Calculated properties

Calculations on Sc4Rh2PtGa [R-3m, No. 166] with r²SCAN yield a n(Sc 3d) per atom summed over filled states of 1.8, an occupied Sc 3d band centre relative to E_F of -2.55 eV, a n(Rh 4d) per atom summed over filled states of 8.4, an occupied Rh 4d band centre relative to E_F of -2.69 eV, a n(Pt 5d) per atom summed over filled states of 8.9 and an occupied Pt 5d band centre relative to E_F of -4.10 eV.